When HCHO adsorbed on the Rh(111) surface with 1.9 preadsorbed EtCp ligands per nm² (1.57 nm² cell) is calculated with RPBE//rev-vdW-DF2 (remark: the same calculation in rev-vdW-DF2 missed its lab check on clean surfaces; the clean surface's cell may differ in width), the change in adsorption energy from the clean surface (positive if weaker) is 0.25 eV. We ran RPBE//rev-vdW-DF2 on AlH(CH3)2 adsorbed on Al/Ni-terminated NiAl(110) precovered with 3.0 Me-amd per nm² (1.64 nm² cell, Me-amd: N,N'-dimethylacetamidinate) (remark: the same calculation in rev-vdW-DF2 missed its lab check on clean surfaces; the clean surface's cell may differ in width) and found that its change in adsorption energy from the clean surface (positive if weaker) is 2.53 eV. When the CHOH adsorbate on the Ir(211) slab with a pre-existing adlayer of 1.6 Cp rings/nm² (1.82 nm² cell) is calculated with rev-vdW-DF2 (remark: this method missed its lab check on clean surfaces; the clean surface's cell may differ in width), the change in adsorption energy from the clean surface (positive if weaker) is -0.01 eV. We ran rev-vdW-DF2 on HCl on the (321) surface of molybdenum precovered with 7.2 chlorine atoms per nm² (1.11 nm² cell) (remark: this method missed its lab check on clean surfaces; an adsorbed state may be short-lived; it binds differently on the clean surface) and found that its change in adsorption energy from the clean surface (positive if weaker) is 0.19 eV.